RhAuRuAl (space group Pmmm), at 9 GPa; PBEsol; N(E) within ~0.2 eV of EF: 0.704 states/eV per atom; average electron speed at the Fermi level: 3.898 10⁵ m/s